First-principles data

Within r²SCAN-D4/SMD//B3LYP-D4 with no outer waters, the aqueous equilibrium [Ni(C2H3O2)(H2O)5]⁺ + C2H3O2⁻ ⇌ [Ni(C2H3O2)2(H2O)3] + 2 H2O (ligand, in any protonation state: acetate) (remark: the same calculation in ωB97M-V/SMD missed its lab check; the method's mean absolute error on like measurements is 8.8 log units) is found to have a log10 of the complex formation constant at 25 °C of 6.5.
Within ωB97M-V/SMD//B3LYP-D4 with 12 explicit outer waters plus a DLPNO-CCSD(T) correction found without them, [Pd(H$_2$O)$_4$]²⁺ + C$_6$H$_5$N$_3$ ⇌ [Pd(C$_6$H$_5$N$_3$)(H$_2$O)$_3$]²⁺ + H$_2$O in water (ligand, in any protonation state: benzotriazole) (remark: the same calculation in ωB97M-V/SMD missed its lab check; the method's mean absolute error on like measurements is 2.3 log units; a structure keeps a stray imaginary mode) is found to have a log10 of the complex formation constant at 25 °C of 9.1.
[Mn(NH$_2$OH)(H$_2$O)$_5$]²⁺ + NH$_2$OH ⇌ [Mn(NH$_2$OH)$_2$(H$_2$O)$_4$]²⁺ + H$_2$O in water (ligand, in any protonation state: hydroxylamine) was studied in ωB97M-V/C-PCM//B3LYP-D4 with no outer waters (remark: the same calculation in ωB97M-V/SMD missed its lab check), where its log10 of the complex formation constant at 25 °C equals 1.0.
the stepwise complex formation reaction [FeF(H$_2$O)$_5$]²⁺ + F⁻ ⇌ [FeF$_2$(H$_2$O)$_4$]⁺ + H$_2$O in aqueous medium was studied in ωB97M-V/SMD//B3LYP-D4 with 12 explicit outer waters (remark: this method missed its lab check; the method's mean absolute error on like measurements is 1.8 log units), where its log10 of the complex formation constant at 25 °C equals 6.7 and its ΔG° of reaction at 25 °C equals -38.4 kJ/mol.
Within r²SCAN-D4/SMD//B3LYP-D4 with no outer waters, [Ni(H$_2$O)$_6$]²⁺ + C$_5$H$_5$N ⇌ [Ni(C$_5$H$_5$N)(H$_2$O)$_5$]²⁺ + H$_2$O in water (ligand, in any protonation state: pyridine) (remark: the same calculation in ωB97M-V/SMD missed its lab check; the method's mean absolute error on like measurements is 8.8 log units) is found to have a log10 of the complex formation constant at 25 °C of 3.9.
Within PBE0-D3(BJ)/SMD//B3LYP-D4 with 12 explicit outer waters, the aqueous complexation reaction [Ti(H$_2$O)$_6$]³⁺ + Cl⁻ = [TiCl(H$_2$O)$_5$]²⁺ + H$_2$O (remark: the same calculation in ωB97M-V/SMD missed its lab check; the method's mean absolute error on like measurements is 2.2 log units) is found to have a log10 of the complex formation constant at 25 °C of -3.2.
Within PBE0-D3(BJ)/SMD//B3LYP-D4 with no outer waters, the ligand exchange reaction [Al(H$_2$O)$_6$]³⁺ + C$_3$H$_6$NO$_2$⁻ → [Al(C$_3$H$_7$NO$_2$)(OH)(H$_2$O)$_4$]²⁺ + H$_2$O in water (ligand, in any protonation state: L-alaninate) (remark: the same calculation in ωB97M-V/SMD missed its lab check; the method's mean absolute error on like measurements is 8.8 log units) is found to have a log10 of the complex formation constant at 25 °C of 20.3.
Within PBE0-D3(BJ)/SMD//B3LYP-D4 with no outer waters, the ligand substitution reaction [Fe(H$_2$O)$_6$]³⁺ + C$_5$H$_5$N → [Fe(C$_5$H$_5$N)(H$_2$O)$_5$]³⁺ + H$_2$O in water (ligand, in any protonation state: pyridine) (remark: the same calculation in ωB97M-V/SMD missed its lab check; the method's mean absolute error on like measurements is 8.8 log units) is found to have a log10 of the complex formation constant at 25 °C of 4.1.
the anation of aqueous [SnF$_2$(H$_2$O)] by F⁻ to give [SnF$_3$]⁻ and H$_2$O was studied in r²SCAN-D4/SMD//B3LYP-D4 with 12 explicit outer waters (remark: the same calculation in ωB97M-V/SMD missed its lab check; the method's mean absolute error on like measurements is 1.9 log units), where its log10 of the complex formation constant at 25 °C equals 1.1.
the aqueous equilibrium [Mn(H2O)6]²⁺ + C2H3N3 ⇌ [Mn(C2H3N3)(H2O)5]²⁺ + H2O (ligand, in any protonation state: 1,2,4-triazole) was studied in r²SCAN-D4/SMD//B3LYP-D4 with 12 explicit outer waters (remark: the same calculation in ωB97M-V/SMD missed its lab check; the method's mean absolute error on like measurements is 1.9 log units), where its log10 of the complex formation constant at 25 °C equals 2.6.
the aqueous equilibrium [Pt(H2O)4]²⁺ + C2H2N3⁻ ⇌ [Pt(C2H3N3)(OH)(H2O)2]⁺ + H2O (ligand, in any protonation state: 1,2,4-triazole) was studied in DLPNO-CCSD(T)/CBS//B3LYP-D4 plus ωB97M-V/SMD solvation with no outer waters (remark: the same calculation in ωB97M-V/SMD missed its lab check; the method's mean absolute error on like measurements is 9.5 log units), where its log10 of the complex formation constant at 25 °C equals 28.8.
[Cu(C$_3$H$_4$N$_2$)(H$_2$O)$_5$]²⁺ + C$_3$H$_4$N$_2$ ⇌ [Cu(C$_3$H$_4$N$_2$)$_2$(H$_2$O)$_4$]²⁺ + H$_2$O in water (ligand, in any protonation state: pyrazole) was studied in LC-ωPBE-D3(BJ)/SMD//B3LYP-D4 with no outer waters (remark: the same calculation in ωB97M-V/SMD missed its lab check; the method's mean absolute error on like measurements is 8.8 log units), where its log10 of the complex formation constant at 25 °C equals 5.0.
the aqueous equilibrium [Cu(H2O)4]⁺ + HS⁻ ⇌ [Cu(HS)(H2O)] + 3 H2O (ligand, in any protonation state: sulfide) was studied in ωB97M-V/SMD//B3LYP-D4 with 12 explicit outer waters plus a DLPNO-CCSD(T) correction found without them (remark: the same calculation in ωB97M-V/SMD missed its lab check; the method's mean absolute error on like measurements is 2.3 log units), where its log10 of the complex formation constant at 25 °C equals 14.6.
[Ru(NH$_3$)$_3$(H$_2$O)$_3$]²⁺ + NH$_3$ ⇌ [Ru(NH$_3$)$_4$(H$_2$O)$_2$]²⁺ + H$_2$O in water was studied in ωB97M-V/SMD//B3LYP-D4 with 12 explicit outer waters plus a DLPNO-CCSD(T) correction found without them (remark: the same calculation in ωB97M-V/SMD missed its lab check; the method's mean absolute error on like measurements is 2.3 log units), where its log10 of the complex formation constant at 25 °C equals 6.4.
the aqueous equilibrium [AgI2]⁻ + I⁻ ⇌ [AgI3]²⁻ was studied in LC-ωPBE-D3(BJ)/SMD//B3LYP-D4 with no outer waters (remark: the same calculation in ωB97M-V/SMD missed its lab check; the method's mean absolute error on like measurements is 8.8 log units), where its log10 of the complex formation constant at 25 °C equals 1.3.
the aqueous equilibrium [TeCl5]⁻ + Cl⁻ ⇌ [TeCl6]²⁻ was studied in ωB97M-V/C-PCM//B3LYP-D4 with no outer waters (remark: the same calculation in ωB97M-V/SMD missed its lab check), where its log10 of the complex formation constant at 25 °C equals 4.6.
Within ωB97M-V/SMD//B3LYP-D4 with no outer waters, the aqueous equilibrium [CeF4(H2O)2]⁻ + F⁻ ⇌ [CeF5]²⁻ + 2 H2O (remark: this method missed its lab check; the method's mean absolute error on like measurements is 8.1 log units) is found to have a log10 of the complex formation constant at 25 °C of 9.9 and a ΔG° of reaction at 25 °C of -56.5 kJ/mol.
the reaction [Ni(H$_2$O)$_6$]²⁺ + H$_3$SiO$_4$⁻ ⇌ [Ni(H$_3$SiO$_4$)(H$_2$O)$_5$]⁺ + H$_2$O in aqueous solution (ligand, in any protonation state: silicate) was studied in r²SCAN-D4/SMD//B3LYP-D4 with 12 explicit outer waters (remark: the same calculation in ωB97M-V/SMD missed its lab check; the method's mean absolute error on like measurements is 1.9 log units), where its log10 of the complex formation constant at 25 °C equals 3.6.
the aqueous complexation of [Co(H$_2$O)$_6$]²⁺ by C$_2$H$_6$O$_2$ yielding [Co(C$_2$H$_6$O$_2$)(H$_2$O)$_4$]²⁺ + 2 H$_2$O (ligand, in any protonation state: ethylene glycol) was studied in ωB97M-V/C-PCM//B3LYP-D4 with no outer waters (remark: the same calculation in ωB97M-V/SMD missed its lab check), where its log10 of the complex formation constant at 25 °C equals 0.4.
Within ωB97M-V/SMD//B3LYP-D4 with 12 explicit outer waters, the aqueous equilibrium [Hf(H2O)8]⁴⁺ + F⁻ ⇌ [HfF(H2O)7]³⁺ + H2O (remark: this method missed its lab check; the method's mean absolute error on like measurements is 1.8 log units) is found to have a log10 of the complex formation constant at 25 °C of 9.1 and a ΔG° of reaction at 25 °C of -51.8 kJ/mol.
Within ωB97M-V/SMD//B3LYP-D4 with no outer waters, the aqueous equilibrium [Cu(H2O)4]⁺ + CHN4⁻ ⇌ [Cu(CHN4)(H2O)2] + 2 H2O (ligand, in any protonation state: tetrazolate) (remark: this method missed its lab check; the method's mean absolute error on like measurements is 8.1 log units; a structure keeps a stray imaginary mode) is found to have a log10 of the complex formation constant at 25 °C of 8.5 and a ΔG° of reaction at 25 °C of -48.8 kJ/mol.
Within LC-ωPBE-D3(BJ)/SMD//B3LYP-D4 with no outer waters, the aqueous equilibrium [HfF6]²⁻ + F⁻ ⇌ [HfF7]³⁻ (remark: the same calculation in ωB97M-V/SMD missed its lab check; the method's mean absolute error on like measurements is 8.8 log units) is found to have a log10 of the complex formation constant at 25 °C of -4.7.
Within PBE0-D3(BJ)/SMD//B3LYP-D4 with 12 explicit outer waters, the aqueous equilibrium [La(H2O)9]³⁺ + C2O4²⁻ ⇌ [La(C2O4)(H2O)6]⁺ + 3 H2O (ligand, in any protonation state: oxalate) (remark: the same calculation in ωB97M-V/SMD missed its lab check; the method's mean absolute error on like measurements is 2.2 log units) is found to have a log10 of the complex formation constant at 25 °C of 9.3.
Within ωB97M-V/SMD//B3LYP-D4 with 12 explicit outer waters plus a DLPNO-CCSD(T) correction found without them, the aqueous equilibrium [Cd(NH2OH)(H2O)5]²⁺ + NH2OH ⇌ [Cd(NH2OH)2(H2O)5]²⁺ (ligand, in any protonation state: hydroxylamine) (remark: the same calculation in ωB97M-V/SMD missed its lab check; the method's mean absolute error on like measurements is 2.3 log units) is found to have a log10 of the complex formation constant at 25 °C of -0.2.